{"formula": "Ba3Nb2O2(PO4)4", "sg": "P-1", "xc": "DFT-r2SCAN", "vibrational free energy at 50 K [meV/atom]": 83, "vibrational free energy at 100 K [meV/atom]": 81, "vibrational free energy at 200 K [meV/atom]": 70, "vibrational free energy at 298 K [meV/atom]": 52, "vibrational free energy at 600 K [meV/atom]": -35, "vibrational free energy at 1000 K [meV/atom]": -202}
{"formula": "Ba4Zr3TiO12", "sg": "I4mm, no. 107", "case": "holes", "xc": "r2SCAN+SOC", "thermopower S with 1e+18 carriers/cm³ at 900 K [μV K⁻¹]": 841, "thermopower S with 1e+19 carriers/cm³ at 900 K [μV K⁻¹]": 643, "thermopower S with 1e+20 carriers/cm³ at 900 K [μV K⁻¹]": 444, "thermopower S with 1e+21 carriers/cm³ at 900 K [μV K⁻¹]": 246}
{"formula": "BaLa2FeN4", "sg": "Cmcm", "xc": "DFT-r2SCAN", "remark": "has imaginary modes; without LO-TO splitting", "maximum zone-center phonon frequency (no LO-TO splitting) [cm-1]": 657}
{"formula": "FeTaO4", "sg": "P2/c, no. 13", "case": "temp. 300 K", "xc": "r2SCAN+U", "κL [W/m·K]": 9.3, "lattice thermal conductivity κl in the absence of isotopic disorder [W/m·K]": 9.3, "κ_lat (grain size 100 nm) [W/m·K]": 5.9, "lattice thermal diffusivity [mm²/s]": 3.3, "constant-volume heat capacity [MJ/(m³ K)]": 2.84, "heat-capacity-weighted relative anharmonic linewidth (% of phonon frequency)": 1.8}
{"formula": "LaHBr2", "sg": "P6_3/mmc, no. 194", "xc": "r2SCAN+rVV10", "mean on-site force constant Φii of La [N/m]": 163, "mean on-site force constant Φii of H [N/m]": 55, "mean on-site force constant Φii of Br [N/m]": 62}
{"formula": "KAlMo2O8", "sg": "P-3m1", "xc": "DFT-r2SCAN", "remark": "has imaginary modes", "maximum imaginary frequency in the phonon spectrum (given as negative) [cm-1]": -23, "frequency of the highest phonon mode [cm-1]": 1028}
{"formula": "half-Heusler DyAuPb", "case": "holes", "xc": "DFT-HSE06", "thermopower S with 1e+18 carriers/cm³ at 600 K [μV K⁻¹]": -22, "thermopower S with 1e+19 carriers/cm³ at 600 K [μV K⁻¹]": 10, "thermopower S with 1e+20 carriers/cm³ at 600 K [μV K⁻¹]": 140, "thermopower S with 1e+21 carriers/cm³ at 600 K [μV K⁻¹]": 49}
{"formula": "La2ZnVO6", "sg": "P2_1/c, no. 14", "xc": "r2SCAN+U", "root-mean-square displacement of La along one axis at 298 K [Å]": 0.076, "root-mean-square displacement of Zn along one axis at 298 K [Å]": 0.073, "root-mean-square displacement of V along one axis at 298 K [Å]": 0.063, "root-mean-square displacement of O along one axis at 298 K [Å]": 0.086}
{"formula": "MgHgSe2", "sg": "P2_1/m, no. 11", "case": "temp. 300 K", "xc": "r2SCAN+rVV10", "median mean free path of heat-carrying phonons [nm]": 9.3, "median speed of heat-carrying phonons [km s⁻¹]": 1.5, "median lifetime of heat-carrying phonons [ps]": 7.3}
{"formula": "CaGa2As2O7", "sg": "R32, no. 155", "case": "holes", "xc": "r2SCAN+SOC", "thermopower S with 1e+18 carriers/cm³ at 600 K [μV K⁻¹]": 817, "thermopower S with 1e+19 carriers/cm³ at 600 K [μV K⁻¹]": 618, "thermopower S with 1e+20 carriers/cm³ at 600 K [μV K⁻¹]": 420, "thermopower S with 1e+21 carriers/cm³ at 600 K [μV K⁻¹]": 221}
{"formula": "Hg2BeTe3", "sg": "Cmc21", "xc": "r2SCAN+SOC", "remark": "The undoped crystal's own electrons and holes change the coefficient by 10 μV/K or more up to 10¹⁸ per cm³ at 900 K, and the second set's often at heavier doping and lower temperature too. Those values hang on the gap, and on giving electrons and holes the same relaxation time. r2SCAN usually makes a gap too narrow. HSE06 gives these bands a gap of 0.93 eV", "intrinsic carrier concentration at 300 K [per cm³]": 1.8e+13, "intrinsic carrier concentration at 600 K [per cm³]": 2.1e+16, "intrinsic carrier concentration at 900 K [per cm³]": 3.5e+17}
{"formula": "Ca2Mg(CO3)3", "sg": "P31c, no. 159", "xc": "DFT-r2SCAN", "root-mean-square displacement of Ca along one axis at 0 K [Å]": 0.050, "root-mean-square displacement of Mg along one axis at 0 K [Å]": 0.052, "root-mean-square displacement of C along one axis at 0 K [Å]": 0.052, "root-mean-square displacement of O along one axis at 0 K [Å]": 0.063}